First-principles data

crystal & symmetry & experimental value & theory & result \\
\hline
Na$_{2}$SnGe$_{2}$O$_{7}$ & P$\bar{1}$, No. 2 & - & DFT (r2SCAN) & calculated density 4.52 g/cm³; atomisation energy per atom 4.66 eV per atom \\
Zr$_{2}$Pd$_{3}$ZnIn$_{2}$ & R3m, No. 160 & - & DFT (r2SCAN) & calculated density 9.29 g/cm³; atomisation energy per atom 4.38 eV per atom; DOS at E$_{F}$ 0.44 per eV per atom \\
K2MoCl6 & Fm-3m & - & DFT-PBE & calculated density 2.53 g/cm³; ΔE vs. competing phases -40 meV per atom; atomisation energy per atom 3.29 eV per atom; DOS at E$_{F}$ 0.80 per eV per atom \\
Mn3Co6Ge2As & Immm & - & DFT (r2SCAN) & calculated density 8.84 g/cm³; ΔE vs. competing phases 9 meV per atom; atomisation energy per atom 4.31 eV per atom; DOS at E$_{F}$ 0.25 per eV per atom \\
Nb$_{4}$B$_{3}$C$_{2}$ & Cmcm, No. 63 & - & DFT (r2SCAN) & calculated density 7.42 g/cm³; ΔE vs. competing phases -21 meV per atom; atomisation energy per atom 7.38 eV per atom; DOS at E$_{F}$ 0.182 per eV per atom \\
CoO$_6$Sr$_2$W & P2$_1$/c & - & r²SCANh & calculated density 6.91 g/cm³ \\
AgTe3 & P21/c & - & DFT (r2SCAN) & calculated density 6.31 g/cm³; ΔE vs. competing phases 52 meV per atom; atomisation energy per atom 2.40 eV per atom \\
Sc$_{5}$Ta$_{4}$N$_{6}$ & P$\bar{3}$m1, No. 164 & - & DFT (r2SCAN) & calculated density 9.00 g/cm³; ΔE vs. competing phases 38 meV per atom; atomisation energy per atom 6.99 eV per atom; DOS at E$_{F}$ 0.23 per eV per atom \\
K$_{2}$S$_{2}$O$_{7}$ & C2, No. 5 & K2S2O7 (monoclinic, C2/c): density = 2.512 g/cm³ & r²SCAN+rVV10 & calculated density 2.42 g/cm³; ΔE vs. competing phases 32 meV per atom; atomisation energy per atom 4.36 eV per atom \\
hexagonal antiperovskite Ba$_{3}$SbN & - & - & r²SCAN+rVV10 & calculated density 5.59 g/cm³; atomisation energy per atom 3.99 eV per atom \\
CdTc2O4 & Fd-3m & - & DFT (r2SCAN) & calculated density 7.05 g/cm³; ΔE vs. competing phases 224 meV per atom; atomisation energy per atom 4.78 eV per atom; DOS at E$_{F}$ 0.64 per eV per atom \\
Hf2MoRe3 & Amm2 & - & DFT (r2SCAN) & calculated density 16.18 g/cm³; ΔE vs. competing phases 6 meV per atom; atomisation energy per atom 7.21 eV per atom; DOS at E$_{F}$ 0.88 per eV per atom \\